First-principles data

Formula & Symmetry & Case & Theory & Remark & Result \\
\hline
SrCu$_2$O$_2$ & I4$_1$/amd, no. 141 & (001) in-plane biaxial strain of +1.5%, no out-of-plane cell relaxation & rigid-ion Morse (force field) & doubtful: it relaxed to a cell whose proportions differ from the given one's by over 8% & E$_{strain}$ 2.155 meV atom⁻¹; average in-plane stress (σ$_{xx}$ + σ$_{yy}$)/2 (tensile > 0) 1.620 GPa \\
ordered LiSn$_{0.5}$Ge$_{0.5}$SeS & Fmm2, no. 42 & - & GGA-PBEsol & without LO-TO splitting & highest Γ-point phonon frequency 378 cm-1 \\
Cs2Na3H5 & C2/m & - & GGA-PBEsol & - & total (electronic + ionic) dielectric constant 12 \\
SrCa2O3 & P-3m1 & - & rigid-ion Morse (force field) & - & K$_0$ 103 GPa \\
InGa$_2$BAs$_2$P$_2$ & Cm, no. 8 & - & r2SCAN+D3(BJ)-ATM+SOC & - & average electron effective mass 0.14 m_e \\
TiFeCoSi & F$\bar{4}$3m, no. 216 & ε$_{biax}$ = +1.5% in the (001) plane & LAK & - & calculated electronic band gap 0.0 eV \\
ordered Mg$_{0.5}$Hg$_{0.5}$Te & P3m1, no. 156 & - & r2SCAN meta-GGA & without LO-TO splitting & highest Γ-point phonon frequency 242 cm-1 \\
CaNiOS & Cmc21 & - & GGA-PBEsol & - & E$_f$ -1.6 eV atom⁻¹ \\
PdAg$_7$ & Fm$\bar{3}$m, no. 225 & - & PET-OMAD-S (machine-learned potential) & - & longitudinal acoustic velocity (polycrystalline average) 4.059 km s⁻¹; transverse sound velocity v$_t$ of the polycrystalline aggregate 1.962 km s⁻¹; θ$_D$ from elastic constants 258.9 K \\
AgIn$_2$Sb & Cm, no. 8 & - & GGA-PBEsol & doubtful & average electron speed at the Fermi level 8.245 10⁵ m/s \\
AuPS2 & Cm & +2.4% uniaxial strain along [001], other dimensions held & HSE06+D3 & - & avg. NN distance r$_{NN}$ 2.083 Å; shortest center-to-vertex distance in the S coordination polyhedron 1.924 Å; longest S bond length in the first coordination shell 2.105 Å \\
Sr$_3$Sc$_2$Cu$_2$O$_5$Se$_2$ & I4/mmm, no. 139 & - & GGA-PBEsol & - & θ$_D$ from elastic constants 342.2 K \\
CsHSe & P2$_1$/m, no. 11 & - & r2SCAN+D3(BJ)-ATM & - & mean high-frequency relative permittivity 2.847; isotropically averaged refractive index n(λ → ∞) 1.687 \\
SrInSnH & P3m1 & - & PBE0+SOC & - & atomic volume 25 Å3/atom \\
InCuSb & F$\bar{4}$3m, no. 216 & using the AgCuSb cell parameters & GGA-PBEsol & - & calculated electronic band gap 0.0 eV \\
Ag2GaBSSe3 & P1 & - & r2SCAN+D3(BJ)-ATM & doubtful: it includes the strain energy of another functional's geometry & E$_f$ -0.4 eV atom⁻¹ \\
CsCaAs & P4/nmm, no. 129 & - & r2SCAN meta-GGA & - & lowest zone-centre optic mode frequency (negative when imaginary) 46.22 cm-1; directionally averaged lattice thermal conductivity κ$_L$ at 300 K 1.587 W/(m K); lattice contribution to the thermal conductivity normal to the c axis at 300 K 2.026 W/(m K); phonon thermal conductivity along the c-axis at 300 K 0.710 W/(m K); directionally averaged lattice thermal conductivity at 300 K without isotope scattering 1.607 W/(m K) \\
Si2SnGe & Cc & +1% uniaxial strain along [001] & GFN1-xTB (tight binding) & - & E$_{strain}$ 0.725 meV atom⁻¹; σ (uniaxial, tension positive) 0.940 GPa \\
vanadium aluminum carbide MAX phase & - & +4.5% uniaxial strain parallel to [1$\bar{1}$00] & GGA-PBEsol & without LO-TO splitting & highest Γ-point phonon frequency 725 cm-1 \\
LuTiAl6 & P4/mmm & - & MACE-MPA-0 (machine-learned potential) & - & E$_f$ -0.4 eV atom⁻¹ \\
Sc$_6$Ni$_2$PdZn$_3$ & Cmmm, no. 65 & - & SOGGA11 & - & atomic volume 19 Å3/atom \\
BaCN2 & R-3m & +0.5% biaxial strain in the (0001) plane & evGW0@r2SCAN & - & calculated E$_g$ (direct) 5.776 eV \\
Li$_2$CuPS$_4$ & I$\bar{4}$, no. 82 & - & HSE06 hybrid DFT & doubtful: it includes the strain energy of another functional's geometry & E$_f$ -0.8 eV atom⁻¹ \\
Fe$_5$Al$_4$Si & P4/mmm, no. 123 & ε$_{biax}$ = +1.5% in the (110) plane & PET-OMat-S (machine-learned potential) & - & E$_{strain}$ 5.527 meV atom⁻¹; average in-plane stress (σ$_{xx}$ + σ$_{yy}$)/2 (tensile > 0) 4.898 GPa \\